Calculated properties

PBEsol+DMFT predicts that copper at the silicon position in wadsleyite-type Zn$_{2}$SiO$_{4}$ (1 in every 4 substituted) has a maximum long-time d-shell magnetic moment in the paramagnetic phase of 0.552 μB and a maximum equal-time d-shell moment of 0.962 μB. PBEsol gives a neutral platinum-on-palladium antisite in PtPdIn (C2/m, No. 12) (36-atom simulation cell, with respect to the elemental phases) an E$_{form}$ of 0.21 eV. vdW-DF predicts that iron at the titanium position in β-Ti$_{3}$Au (1 in every 24 substituted) has an average DOS within approximately ±0.4 eV of the Fermi level of 1.083 states/eV per atom, a spin polarization near the Fermi level of 0.06 %, a M$_{tot}$ per cell of 0.622 μB and a largest single-site spin moment (m$_{max}$) of 1.651 μB. vdW-DF-C09 predicts that neutral lithium in an interstitial position in NaYO$_{2}$ (C2/c, No. 15) (32 atoms per supercell) has a calculated widest DOS gap near the Fermi level E$_{F}$ of 4.263 eV and a calculated ε(lowest unoccupied) − ε(highest occupied) of 0.000 eV. PBEsol gives lead at the titanium position (6-fold site) in 413 MAX phase Ti$_{4}$AlN$_{3}$ (dopant: Pb, 12.5%) a calculated ε(lowest unoccupied) − ε(highest occupied) of 0.000 eV. r2SCAN predicts that strontium at the potassium position in KReO$_{4}$ (C2/c, No. 15) (1 in every 4 substituted) (remark: doubtful) has an energy of substitution of -1.52 eV. r²SCAN+D3(BJ)-ATM gives Mo substituting for Si in hexagonal WSi2 (P6222) (1 in 18) an energy of substitution of 2.61 eV. r²SCAN+rVV10 predicts that a neutral arsenic-on-iridium antisite in ZrIrAs (P31m, No. 157) (27-atom simulation cell, with respect to the elemental phases) (remark: doubtful: it includes the strain energy of another functional's geometry) has an E$_{form}$ of 1.75 eV. r2SCAN gives LaRh2NiGa4 (R-3m) a lattice parameter a of 4.198 Å and a unit-cell edge length c of 26.66 Å. HSE06+D3(BJ) predicts that a 2D slab of WMoS$_{3}$Se (C2/m, No. 12) (3L) (remark: doubtful) has an ionization potential of 5.33 eV. rVV10 gives TaSn$_{2}$S$_{4}$Se$_{2}$ (P1, No. 1) an average DOS within approximately ±0.4 eV of the Fermi level of 0.275 states/eV per atom. HSE06 predicts that Sc$_{2}$In$_{3}$GaN$_{6}$ (C2/m, No. 12) has a calculated energy band gap of 1.49 eV.